{"formula": "β-Si3N4(0001) with 6.0 NH2 and 6.0 NH per nm²", "case": "band of the Si-N stretch of NH2 bonded to Si (2 modes per cell) at the reacting site after the step N-H* + Si(nPr)(OMe)3 → N-Si(nPr)(OMe)2* + MeOH, 1.5 nm² cell", "xc": "PBEsol", "remark": "the product may have lower forms", "average length of the stretching bonds [Å]": 1.730}
{"formula": "hydroxylated α-cristobalite SiO₂(101) (single silanols, 4.9 OH/nm²)", "case": "band of the Si-O stretch of O bonded to Ge and Si (mixed with the Ge-O stretch of O bonded to Ge and Si; one mode per cell) at the reacting site after the step Ge-O-H* + Hf(NMe2)4 → Ge-O-Hf(NMe2)3* + HNMe2 (earlier: GeCl4 binds at O-H and loses Cl as HCl, then H2O replaces the grafted group's Cl with OH, releasing HCl (three times)), cell covering 1.6 square nanometres", "xc": "PBEsol", "remark": "the product may have lower forms", "average length of the stretching bonds [Å]": 1.609}
{"formula": "hydroxylated (1̄11)-oriented monoclinic HfO₂ surface with 2.3 × 10¹⁴ terminal and 2.3 × 10¹⁴ bridging OH per cm²", "case": "band of the C-H stretch of CH3 bonded to Al and Hf (the higher in wavenumber of 2 such; one mode per cell) at the reacting site after the step O-H* + AlMe3 → O-AlMe2* + CH4, cell covering 1.3 square nanometres", "xc": "PBEsol", "remark": "the product may have lower forms", "average length of the stretching bonds [Å]": 1.110}
{"formula": "otherwise H-terminated Si(110)", "case": "band of the Si-H stretch of SiH bonded to Ge and two Si (one mode per cell) at the reacting site after the step PH3(g) → PH2* + H* (at two bonded surface atoms (bare Ge and bare Ge)), cell covering 1.3 square nanometres", "xc": "PBEsol", "remark": "the product may have lower forms", "average length of the stretching bonds [Å]": 1.509}
{"formula": "clean Mo(110)", "case": "band of the C-H stretch of CH bonded to two C and two Mo (the lower in wavenumber of 2 such; one mode per cell) at the reacting site after the step aniline → NHPh* + H* (aniline dissociates at a bond to H), cell covering 1.1 square nanometres", "xc": "PBEsol", "remark": "the product may have lower forms", "average length of the stretching bonds [Å]": 1.125}
{"formula": "amorphous InGaZnO4 with 6.9 OH per nm²", "case": "band of the Ga-O stretch of OH bonded to Ga (mixed with the Al-C stretch of CH3 bonded to Al; the higher in wavenumber of 2 such; 2 modes per cell) at the reacting site after the step O-H* + O-AlMe2* → (O)2AlMe* + CH4 (earlier: AlMe3 monomer binds at O-H and loses Me as CH4), 1.2 nm² cell", "xc": "r²SCAN+rVV10", "remark": "one small patch, and a learned potential made the glass; the product may have lower forms", "average length of the stretching bonds [Å]": 1.781}
{"formula": "AlN(101̄0) passivated with one OH group on every outermost Al and one H atom on every outermost N", "case": "band of the Al-O stretch of OH bonded to Al (mixed with the bend of OH bonded to Al; motion of the slab's own bonds; 4 modes per cell) at the reacting site before the step O-H* + HfCl4 → O-HfCl3* + HCl, cell covering 0.9 square nanometres", "xc": "HSE06-D3(BJ)", "average length of the stretching bonds [Å]": 1.734}
{"formula": "clean W(110)", "case": "band of the C-O stretch of O bonded to C and two W (one mode per cell) at the reacting site after the step Ru(dmbd)(CO)3 → Ru(dmbd)(CO)2* + CO* (dmbd = 2,3-dimethylbutadiene), cell covering 1.1 square nanometres", "xc": "r²SCAN+rVV10", "remark": "the product may have lower forms", "average length of the stretching bonds [Å]": 1.362, "Cartesian interatomic force constant along the bond [eV/Å²]": 24.5, "contrib. of named motion to band [%]": 77}
{"formula": "OH-terminated α-Al₂O₃(11̄02) with 4.1 terminal OH nm⁻² and 4.1 bridging OH nm⁻²", "case": "band of the antisymmetric Si-C stretch of CH3 bonded to Si (mixed with the rock of CH3 bonded to Si; one mode per cell) at the reacting site after the step O-H* + SiMe3(NMe2) → O-SiMe3* + HNMe2, cell covering 1.2 square nanometres", "xc": "r²SCAN+rVV10", "remark": "the product may have lower forms", "average length of the stretching bonds [Å]": 1.867, "Cartesian interatomic force constant along the bond [eV/Å²]": 14.8, "contrib. of named motion to band [%]": 53}
{"formula": "clean β-Ga₂O₃(010) surface", "case": "band of the Ga-O stretch of O bonded to Ga and Mo (one mode per cell) at the reacting site after the step MoO2Cl2 → MoO2Cl* + Cl*, cell covering 1.4 square nanometres", "xc": "rev-vdW-DF2", "remark": "other bonds also changed, which the equation doesn't show; the product may have lower forms", "average length of the stretching bonds [Å]": 1.901}
{"formula": "clean Pt(111)", "case": "band of the Pt-O stretch of O bonded to Pt and Ru (mixed with the symmetric Pt-O stretch of O bonded to three Pt; 2 modes per cell) at the reacting site after the step RuO4 → RuO3* + O*, cell covering 1.1 square nanometres", "xc": "rev-vdW-DF2", "remark": "the product may have lower forms", "average length of the stretching bonds [Å]": 2.050}